Computed values

[PBEsol] Zr2Sn [I4/mmm], (101) surface, 13.8 Å film: surface energy γ = 1.90 J m⁻²
[LDA] Ge3 O8 Ti1 [Pmmm, orthorhombic], aluminum-for-titanium substitution (AlTi), 1 in every 4 substituted: calculated largest gap near EF = 1.519 eV, calculated HOMO-LUMO gap = 0.000 eV
[r2SCAN] ordered Rh4Ni3Sn0.5Ge0.5 [Cmmm, orthorhombic] (remark: doubtful): volume per atom = 13.1 Å3/atom
[r²SCAN+D3(BJ)] Se6 Sn2 Zr1 [P-3m1, trigonal], neutral zirconium-site vacancy (VZr), 36-atom supercell, referenced to the pure elements: energy of formation = 7.37 eV